Calculated properties

With r2SCAN meta-GGA, we obtain for the lanthanum yttrium aluminum oxide La2YAlO6 [P4/mmm, no. 123] a theoretical E_gap of 2.3 eV.
With DFT (PBE), we obtain for ordered Mg0.5Cd0.5S [P3m1, no. 156] (+1% uniaxial strain along [1-100]) a theoretical E_gap of 1.9 eV.
With DFT (PBE), we obtain for MgInAlO4 [Imma] a theoretical E_gap of 2.6 eV.
Calculations on the lanthanum platinum boride LaPt3B [P6/mmm, no. 191] (-0.8% biaxial strain in the (0001) plane) with LDA+SOC yield a theoretical E_gap of 0.0 eV.
With DFT-LDA, we obtain for intermetallic SrHf5 [P2/m, no. 10] a theoretical E_gap of 0.0 eV.
With DFT (PBEsol), we obtain for intermetallic TaCu [Pm-3m, no. 221] (started as P4/mmm) a theoretical E_gap of 0.0 eV.
With HSE06@PBE, we obtain for SrPbZr2O6 [Pmm2] (on the lattice of CaPbZr2O6) a theoretical E_gap of 4.9 eV.
Calculations on a freestanding sheet of NbS2Cl2 (on the lattice of NbS2Br2) with r2SCAN meta-GGA yield a theoretical E_gap of 1.8 eV.